DFT results

| compound | symmetry | case | functional | N(E) within ~0.2 eV of EF [states/eV per atom] | DOS spin polarization near EF [%] | maximum atom-resolved spin moment [μ_B] |
|---|---|---|---|---|---|---|
| IrFe₅ | Cmmm | (100) facet, 6.1 Å film | HISS | 0.214 | 14.32 | 3.353 |